{"formula": "bare TiN(100)", "case": "ordered monolayer of the alcohol C12H26O (R-OH → RO* + ½ H2, R = dodecyl), 4.48 molecules per nm², 2 per cell", "xc": "rev-vdW-DF2", "remark": "this kind of calculation missed its lab check; such tilts were far too large", "average chain tilt angle with respect to the surface normal [°]": 37.5}
{"formula": "amorphous gallium-zinc oxide (1:5 Ga:Zn)", "case": "O atom (neighbours Ga at 1.79 Å (which has 4 O), Zn at 1.91 Å (4 O), Zn at 1.93 Å (4 O); 2.53 Å from the defect) at interstitial H (charge -1; as H on metal; nearest metals Zn at 1.6 Å, Zn at 1.7 Å, Zn at 2.5 Å, Zn at 3.0 Å and Ga at 3.0 Å)", "xc": "r2SCAN meta-GGA", "remark": "such values missed their lab check; a learned potential made the glass; usually not the lowest form at this charge; includes a lasting rearrangement of the glass", "¹⁷O quadrupole coupling C_Q (eQV_zz/h) [MHz]": 4.66, "asymmetry η_Q of the quadrupole coupling tensor": 0.27}
{"formula": "reaction Co(Me-amd)2* → Co(CH3NC(CH2)NCH3)(Me-amd)* + H* on Si-terminated CoSi2(111) precovered with 8.1 H per nm²", "case": "1.49 nm² cell, Me-amd: N,N'-dimethylacetamidinate", "xc": "r²SCAN+rVV10//rev-vdW-DF2", "remark": "the same calculation in rev-vdW-DF2 missed its lab check on clean surfaces' barriers; the layer has a lower arrangement that the search missed; may be bound too weakly, as this method favours another spin", "transition-state energy relative to the gas-phase reactant [eV]": -2.67}
{"formula": "amorphous indium gallium zinc oxide with an atomic ratio of In:Ga:Zn = 4:1:1", "case": "In atom (with a share of the trapped electrons; neighbours O at 2.10, 2.13 and 2.14 Å; nearest metal In at 2.74 Å; 3.69 Å from the defect) at interstitial H (charge -1; as a hydroxyl; nearest metals Zn at 2.5 Å, In at 2.5 Å, In at 2.7 Å, In at 2.8 Å and In at 3.0 Å)", "xc": "r²SCAN ΔSCF", "remark": "not checked against measurements; a learned potential made the glass; metals trap two of the electrons, and in HSE06 such forms are almost never as stable as charge +1; includes a lasting rearrangement of the glass; without the cell's charged background, about 0.2 eV higher per unit of positive charge", "In 3d core-level binding energy shift relative to the In average in the defect-free film [eV]": -0.02}
{"formula": "monoclinic ZrO2", "sg": "#14", "case": "pair made of N at the O position and Mg at the Zr position (NO–MgZr), charge +2, spin 1/2, on the O site with 3 Zr at a mean 2.09 Å, about C1 symmetry, nucleus: O with 1 N at 1.36 Å and 2 Zr at 2.17 to 2.28 Å, 1.36 Å from the atom with the most spin", "xc": "HSE06 hybrid DFT", "isotropic hyperfine parameter a for ¹⁷O [MHz]": -11.1, "¹⁷O dipolar hyperfine coupling T (A∥ = a_iso + 2T) [MHz]": -22.7, "electric quadrupole interaction constant eQV_zz/h of O-17 [MHz]": -11.8, "asymmetry of the EFG tensor": 0.53, "integrated spin magnetization in the atom's Voronoi volume [electrons]": 0.124, "l = 0 projected spin population in the atom's PAW sphere [electrons]": 0.002}
{"formula": "amorphous SiO2 surface carrying 4.1 × 10¹⁴ OH/cm²", "case": "band of the torsion of OH bonded to Si (mixed with the motion of the slab's own bonds; the lower in wavenumber of 2 such; one mode per cell) at the reacting site after the step O-H* + SiMe3(NC4H8) → O-SiMe2(NC4H8)* + CH4, cell covering 1.5 square nanometres", "xc": "r²SCAN+rVV10", "remark": "such values missed their lab check in r2SCAN+rVV10; one small patch, and a learned potential made the glass; the product may have lower forms; less sure, as it couples to atoms that were held", "harmonic normal-mode frequency [cm-1]": 799}
{"formula": "O3≡Si• dangling bond near the SiO2/Si0.75Ge0.25(110) interface, with the Si0.75Ge0.25 pseudomorphically strained to Si", "case": "4.3 Å into the amorphous SiO2 from interface 2, total charge 0, reaction: Si-H + HF → Si-F + H2", "xc": "HSE06 + transition-state theory with a kT/h prefactor", "remark": "one path at one site in one model; not checked against measurements", "order of magnitude, log10(k/s⁻¹), of the forward rate with zero-point vibrational energy correction at 125 °C": -7.1, "order of magnitude, log10(k/s⁻¹), of the forward rate with zero-point vibrational energy correction at 400 °C": 1.3}
{"formula": "amorphous indium-zinc oxide (1:1 In:Zn)", "case": "In atom (bonded to 5 O; 3.96 Å from the defect) at an O vacancy with one H 2.3 Å away (charge -1; as H on metal; the missing O was bonded to 1 In and 3 Zn; the metals nearest to the vacant site are In at 1.9 Å, Zn at 2.0 Å, Zn at 2.2 Å, Zn at 2.2 Å and In at 3.0 Å)", "xc": "LAK on r²SCAN geometries", "remark": "such values missed their lab check, which had only other elements; a learned potential made the glass; it may ionize in a larger cell; metals trap two of the electrons, and in HSE06 such forms are almost never as stable as charge +1", "¹¹⁵In nuclear quadrupole coupling constant (C_Q) [MHz]": -160}